Computed values

Within r2SCAN, a Zn atom (bonded to 4 O; 3.38 Å from the defect) at interstitial H (charge -1; as a hydroxyl; nearest metals In at 2.4 Å, In at 2.5 Å, Zn at 2.6 Å, Zn at 2.8 Å and Ga at 3.1 Å) in a-InGaZnO4 at a low density of 5.24 g/cm³ (remark: such values missed their lab check; a learned potential made the glass; metals trap two of the electrons, and in HSE06 such forms are almost never as stable as charge +1; includes a lasting rearrangement of the glass) is found to have a QCC C_Q for Zn-67 of 31.8 MHz and an EFG asymmetry parameter η of 0.41.

ZrN in Fm-3m (in shear on (111) along [11-2], other stresses relaxed) was studied in r2SCAN (remark: not checked against measurements; approximate; only a few wavevectors were tested), where its σ_true at first loss of stability (by phonon softening) equals 36.2 GPa and its engineering shear strain γ at first instability equals 26.3 %.

Within r2SCAN on r2SCAN+rVV10 geometries, intact adsorbed Si2Cl6 on clean Si(100)-p(2×2) with buckled dimers (adsorption density 0.85 nm⁻²) (remark: at best metastable, as a reacted form is lower) is found to have a ΔE_vac (adsorbate-covered minus adsorbate-free surface) of 0.28 eV.

the homogeneous gas-phase protolytic reaction between TaCl5 and N2H4 producing Ta(NH2NH)Cl4 and HCl was studied in ωB97X-D3(BJ), where its singlet TS entropy with respect to the isolated reactants (step 2 of 2, 298 K, 1 bar) equals -169.7 J/(mol K) and its zero-point energy contribution to the transition-state enthalpy relative to the separated reactants (singlet pathway, step 2 of 2) equals -2.2 kJ mol⁻¹.

The reaction O-H* + O-Zr(C5H5)(NMe2)2* → (O)2Zr(C5H5)(NMe2)* + HNMe2 (later ligand exchange; following O-H* + ZrCp(NMe2)3 → O-Zr(C5H5)(NMe2)2* + HNMe2; the grafted Zr is bonded to one O of the surface) on non-crystalline SiO2 with 4.1 surface OH per nm² (periodic surface cell, 1.45 nm²) was studied in ωB97M-V//r2SCAN+rVV10 (remark: r2SCAN+rVV10 missed its lab check on barriers; one patch of a glass that a learned potential made), where its E_a equals 0.49 eV, its E_b,rev referenced to the adsorbed products equals 1.08 eV and its effective energy barrier including the desorption step (largest climb from any state to any later state) equals 0.64 eV.

the sublimation 1/2 Ta2(OiPr)8(OMe)2(s) → TaC13H31O5(g) (molecular crystal, space group P-1, 1 formula unit per primitive cell) was studied in rev-vdW-DF2 (remark: this method missed its lab check on differences between like compounds), where its ZPE correction to the sublimation energy equals -5.0 kJ mol⁻¹.

Within harmonic transition-state theory on r2SCAN+rVV10//rev-vdW-DF2, the reaction NH2NH* → NHNH* + H* on Mo(110) (remark: the same calculation in rev-vdW-DF2 missed its lab check on barriers) is found to have a log10(k_1/s⁻¹), forward step, T = 200 °C of 4.7, a log10(k_1/s⁻¹), forward step, T = 300 °C of 6.3, a log10(k_1/s⁻¹), forward step, T = 400 °C of 7.4 and a log₁₀(k_−1/s⁻¹), reverse step, per site with θ = 1 for each reacting adsorbate, T = 300 °C of -3.1.

gaseous Ta(NEt2) (name: (diethylamido)tantalum) was studied in B2GP-PLYP-D3(BJ)//ωB97X-D3(BJ) (remark: spin-contaminated), where its E_el(quintet) − E_el(triplet) equals 0.47 eV.

Se on As's site at the antiphase boundary on (110) in aluminium arsenide in No. 216 (laterally displaced from the ideal structure, net charge +1 e (e > 0)) was studied in PBEsol on r2SCAN geometries (remark: not checked against measurements), where its E_seg at the site nearest the fault plane, negative for binding equals 0.396 eV and its segregation energy at the lowest-energy site near the fault (negative = bound) equals -0.059 eV.

Within transition-state theory on ωB97M-V//r2SCAN+rVV10, the reaction Ru(dmbd)(CO)3 → Ru(dmbd)(CO)2* + CO (Ru(dmbd)(CO)3 = tricarbonyl(2,3-dimethylbutadiene)ruthenium) on hydroxylated monoclinic ZrO2(-111), with 4.5 bridging OH per nm² (1.33 nm² cell, gas at 10 Pa) (remark: r2SCAN+rVV10 missed its lab check on sticking probabilities) is found to have an Arrhenius activation energy E_a with the adsorbed state as initial state, T = 250 °C of 1.46 eV, a log10 of the first-order rate constant for reaction of the adsorbed species, in s⁻¹, at 250 °C of -2.1, a log10 of the rate constant of the reverse reaction in s⁻¹ at 250 °C of 9.4 and a log10 of the reaction probability per surface collision at 250 °C of -11.2.

perovskite SrTiO3:Zr (1 Zr_Ti per 4 f.u.) ((111) layer, -2% equibiaxial strain, P1 space group, pc axes a ≤ b ≤ c) was studied in LDA (remark: the same calculation in r2SCAN+rVV10 missed its lab check; for one orientation of the dopants; the cell is polar, so this may be a frozen ferroelectric's response; r2SCAN+rVV10 missed a lab check of how strain shifts anatase's soft mode; omits the quantum motion that keeps real SrTiO3 non-polar), where its wavenumber of the soft transverse optical phonon polarised along a equals 67 cm-1, its frequency of the b-polarised soft phonon equals 67 cm-1, its soft-mode frequency (E ∥ c) equals 141 cm-1, its soft-mode dielectric strength normalised to the sum over all polar phonons (E ∥ a) equals 0.38, its fraction of the b-axis ionic permittivity due to the soft mode equals 0.10 and its Δε_soft/ε_ion along c equals 0.32.

Within r2SCAN+rVV10, Hf0.5Zr0.5O2 with the monoclinic P21/c structure and 6.25% cationic substitution by Ge (epitaxially strained to the (001) plane of the polar phase at +1% biaxial strain, in its own lowest-energy orientation, single Hf15Zr15Ge2O64 SQS) (remark: not checked against measurements) is found to have a calculated E_g (counting any defect levels) of 4.24 eV.

the reaction SiH2Cl2* → SiHCl2* + H* on Co/Si-terminated CoSi(100) precovered with 20.5 Co per nm² (1.17 nm² cell) was studied in rev-vdW-DF2 (remark: the saddle is mainly another motion than the bond's breaking; further bonds break past the saddle), where its Si-H bond length in the transition state (breaking bond) equals 1.50 Å, its imaginary frequency of the transition state (magnitude, rigid slab) equals 23 cm-1, its net Bader charge of the adsorbate at the transition state equals -0.03 e and its ZPE correction to E_a,fwd equals -0.02 eV.

Within r2SCAN, O vacancy in the vicinity of the a-InGa3Zn2O8/a-Al2O3 interface (5.2 Å into the amorphous Al2O3 from interface 1, total charge +2, reaction: H in the O vacancy + H on a nearby anion → the vacancy + H2) (remark: one path at one site in one model; the H2 is bound to the site; the reactants have a lower arrangement; not checked against measurements) is found to have an E_a (forward) of 1.07 eV.

The removal of one surface atom as H2O(g) on restructured clean m-HfO2(001) after adsorption of 5.7 HF molecules per nm² (1.05 nm^2 surface supercell) was studied in rev-vdW-DF2//r2SCAN+rVV10 (remark: not checked against measurements; a rebuilt layer, which a real surface needn't reach; an upper bound), where its energy required for removal at the least strongly held site found, any ligands being taken from the surface equals 1.48 eV.

the addition channel of the gas-phase MoO2F2 + SiH4 reaction leading to MoO(SiH3)(OH)F2 was studied in PBE0-D3(BJ)//ωB97X-D3(BJ) (remark: not checked against measurements), where its H(products) − H(reactants) at 298 K equals 36.6 kJ mol⁻¹.

O vacancy in the vicinity of the a-InGaZnO4/a-HfO2 interface (site in the amorphous HfO2 film, 4.3 Å off interface 1, CN = 3 (Hf)) was studied in HSE06 (remark: one site in one model; one charge is only metastable; a nearby site is lower; a lower state of another sort isn't counted; includes a wider rearrangement of the stack; a charge may be bound only by the small cell; a lower structure may be missing; this method missed its lab check), where its defect level (+2/0) above E_V of a-InGaZnO4 equals 4.22 eV, its E_CBM(a-InGaZnO4) − ε(+2/0) equals -1.60 eV, its defect level (+2/0) above E_V of a-HfO2 equals 3.85 eV and its E_CBM(a-HfO2) − ε(+2/0) equals 1.71 eV.

gaseous TaCl3I (name: trichloroiodotantalum) was studied in ωB97X-D3(BJ), where its Hirshfeld charge of the tantalum atom equals 0.48 e, its per-atom Cl Hirshfeld charge equals -0.13 e, its Hirshfeld charge of the iodine atom equals -0.08 e, its spin population (Hirshfeld) of the tantalum atom equals 0.77, its integrated spin density on each Cl atom (Hirshfeld partitioning) equals 0.05 and its spin population (Hirshfeld) of the iodine atom equals 0.07.

Within r2SCAN-D4//ωB97X-D3(BJ), the gas-phase dissociative ionization e⁻ + nPrCHO → CH2CH2CHO + CH3⁺ + 2 e⁻ (parent molecule: butanal) is found to have a 0 K thermochemical limit for the reaction of 13.54 eV.

An O atom (bonded to 2 In and 1 Ga at 1.81 to 2.50 Å) in amorphous mixed oxide of indium, gallium and zinc in the atomic proportions 2:2:1 (defect-free quenched configuration #3) was studied in LAK on r2SCAN geometries (remark: such values missed their lab check; a learned potential made the glass), where its ¹⁷O quadrupolar coupling constant C_Q equals 5.28 MHz.

Within HSE06, substitutional Sn on an Ga site with added F near the amorphous Al2O3/amorphous InGaZnO4 interface (depth in a-InGaZnO4 = 0.6 Å, relative to interface 1) (remark: one site in one model; this method missed its lab check) is found to have an isotropic HFCC (17O) of the atom with the largest spin population, charge state +1 of -51.3 MHz.

Within rev-vdW-DF2, the surface reaction CH3C(O)O_ads → CH3CO_ads + O_ads on single-crystal Cu(111) (remark: not checked against measurements) is found to have a reaction energy for separately adsorbed reactants and products of 1.58 eV.

The etch step (*GeH)(*Si)2SiH + H2O(g) → (*Si)2SiH(OH) + *GeH2 (H2O breaking the Si-Ge dimer bond) on Si0.5Ge0.5(100)-2×1 with one H saturating the dangling bond of each dimer atom (reactant geometry at Si: r(Si–H) = 1.49, r(Si–Si) = 2.35 and 2.36, r(Si–Ge) = 2.46 Å, scissile bond 2.46 Å, A_cell = 1.22 nm²) was studied in rev-vdW-DF2//r2SCAN+rVV10 (remark: not checked against measurements; one random arrangement of the alloy), where its energy change on adsorption of the intact reactant (negative if bound) equals -0.17 eV and its product energy relative to the separated reactants equals -0.65 eV.

Within B2GP-PLYP-D3(BJ)//ωB97X-D3(BJ), the gas-phase DEA channel In(SH) + e⁻ → In⁻ + SH (remark: not checked against measurements; an atom's spin-orbit lowering may be too small) is found to have a 0 K thermochemical limit for the reaction of 3.00 eV.

Randomly placed Sc vacancies in scandium trialuminide in No. 221 (12.0 defects per 100 lattice sites, i.e. 48% of the Sc sublattice) was studied in PBEsol, where its typical Sc–Sc nearest-neighbor distance equals 3.94 Å, its typical nearest-neighbor distance from Sc to Al equals 2.81 Å and its typical Al–Al nearest-neighbor distance equals 2.75 Å.

Within r2SCAN+rVV10, an unsupported (112) thin film of I41/amd anatase TiO2 with a thickness of 6 metal-atom layers (O-to-N exchange at 3:2, 1× per face per 29 Å² cell) (remark: not checked against measurements) is found to have a mean cation Bader charge Q_B in cation layer 1 from the surface, averaged over the upper and lower faces of 2.10 e, a mean cation Bader charge Q_B in cation layer 2 from the surface, averaged over the upper and lower faces of 2.26 e and a mean cation Bader charge Q_B in cation layer 3 from the surface, averaged over the upper and lower faces of 2.35 e.

W_Ga in gallium monophosphide was studied in r2SCAN (remark: the spin is unsure), where its number of unpaired electrons in the +1 charge state equals 2, its number of unpaired electrons in the 0 charge state equals 1, its number of unpaired electrons in the -1 charge state equals 0.0, its on-site magnetic moment of W in the +1 charge state, integrated over the PAW sphere equals 1.48 μB and its on-site magnetic moment of W in the 0 charge state, integrated over the PAW sphere equals 0.74 μB.

Within ωB97M-V//ωB97X-D3(BJ), the post-reaction complex of the ligand exchange HfF4 + SiH2Cl2 → HfClF3 + SiH2ClF in the gas phase (S = 0) (remark: not checked against measurements) is found to have an enthalpy change from the free reactants at 298 K of -59.5 kJ mol⁻¹.

Within LDA on r2SCAN+rVV10 geometries, a tetragonal PbZr0.5Ti0.5O3(001) film (space group P4mm) between two short-circuited IrO2-terminated SrIrO3(001) electrodes (17 cation planes thick, ending in PbO, ordered alloy, cubic perovskite SrIrO3 strained to fit the film, abrupt single-domain model) (remark: not checked against measurements; sensitive to spin) is found to have an out-of-plane internal field E_int in the film (positive if parallel to the polarization) of -3.3 MV/cm.

the reaction Ta(CH3)3Cl2(g) + 25/2 SiH2Cl2(g) → TaSi2(s) + 15/2 SiHCl3(g) + 3 SiH3CH3(g) + 2 H2(g) + 9/2 HCl(g) was studied in rev-vdW-DF2 (remark: this method missed its lab check, putting depositions too far uphill), where its ZPE-uncorrected reaction energy (electronic energies only) equals -0.20 eV, its reaction free energy ΔG(T = 200 °C, p_i = 1 bar for each gas) equals -1.70 eV, its reaction free energy ΔG(T = 300 °C, p_i = 1 bar for each gas) equals -1.99 eV and its reaction free energy ΔG(T = 400 °C, p_i = 1 bar for each gas) equals -2.28 eV.

cyclo[CH(O)CHCHCHCH]* → C5H5* + O* on the W(110) surface was studied in optB88-vdW//rev-vdW-DF2 (remark: the same calculation in rev-vdW-DF2 missed its lab check), where its reaction barrier measured from the adsorbed reactant equals 0.22 eV.

the [1-100] symmetric tilt grain boundary with boundary plane (22-49) in hcp Ru was studied in LAK + Landauer transport (remark: the same calculation in r2SCAN missed its lab check), where its areal resistance equals 0.695 fΩ m², its mean electron reflectance equals 55.2 % and its area-normalised Landauer conductance, G/A equals 0.7940 ×10¹⁵ S/m².